Simulation summary

We ran GGA-PBEsol on TiNbMoCo (100) (Imm2) (6.4 Å film) and found that its vacuum work function is 4.0 eV.